Calculated properties

Formula	Symmetry	Case	Functional	Cleavage energy Ecl [J m⁻²]
monoclinic In2Ga2Se3Te	Pm, no. 6	two-dimensional (2D) nanosheet, number of layers: 1	PBE+D3(BJ)	0.30
SnGeS4	I41/a	sheet, 1 layer	r2SCAN+D3(BJ)	0.28
CdCl2-type nickelous chloride	-	two-dimensional (2D) nanosheet, 2L	PBE+D3(BJ)	0.24
gray arsenic	-	two-dimensional (2D) nanosheet, 2L	PBE+D3(BJ)	0.79
NiBr2	R-3m	sheet, 3 layers	MACE-MPA-0+D3(BJ) (machine-learned potential)	0.29
rhombohedral BiSbTe3	R3m, no. 160	two-dimensional (2D) nanosheet, number of layers: 1	MACE-MPA-0+D3(BJ) (machine-learned potential)	0.51
monoclinic As4S3Se3	Cm, no. 8	two-dimensional (2D) nanosheet, number of layers: 1	PET-OMat-S+D3(BJ) (machine-learned potential)	0.46
rhombohedral Hf3SSe5	R3, no. 146	two-dimensional (2D) nanosheet, number of layers: 1	optB88-vdW	0.37
rhombohedral ScAsSe2Te	R3m, no. 160	two-dimensional (2D) nanosheet, 3L	PBE+D3(BJ)	0.94
trigonal TiSeTe	P3m1, no. 156	two-dimensional (2D) nanosheet, 2L	LDA	0.28
orthorhombic diantimony triselenide	Pnma, no. 62	two-dimensional (2D) nanosheet, number of layers: 1	PET-OMat-S+D3(BJ) (machine-learned potential)	0.53
monoclinic TaWS4	Cm, no. 8	two-dimensional (2D) nanosheet, 2L	optB88-vdW	0.50
hexagonal boron nitride	P-6m2, no. 187	two-dimensional (2D) nanosheet, 2L	rVV10	0.47
rhombohedral InGaS2	R3m, no. 160	two-dimensional (2D) nanosheet, 4L	PET-MAD-S 1.6+D3(BJ) (machine-learned potential)	0.33
orthorhombic tin(II) oxide	Pmn21, no. 31	two-dimensional (2D) nanosheet, 2L	PBE+D3	0.39
monoclinic WMoTe4	Cm, no. 8	two-dimensional (2D) nanosheet, 4L	MACE-MPA-0+D3(BJ) (machine-learned potential)	0.56
Bi2Te3	R-3m	sheet, 2 layers	LDA	0.39
rhombohedral BiSbTe2Se	R3m, no. 160	two-dimensional (2D) nanosheet, number of layers: 1	LDA	0.34
NbWS4	Pm	sheet, 2 layers	PBE+D3(BJ)	0.65
β-gallium monosulfide	P63/mmc, no. 194	two-dimensional (2D) nanosheet, number of layers: 1	vdW-DF2	0.25
1T-tantalum disulphide	-	two-dimensional (2D) nanosheet, 2L	r2SCAN+D3(BJ)	0.48
WSeTe	P63mc	sheet, 1 layer	PBE+D3(BJ)	0.64
monoclinic NbWS2Te2	Cm, no. 8	two-dimensional (2D) nanosheet, number of layers: 1	r2SCAN+D3(BJ)	0.53
rhombohedral zirconium(I) chloride	R-3m, no. 166	two-dimensional (2D) nanosheet, 2L	LDA	0.20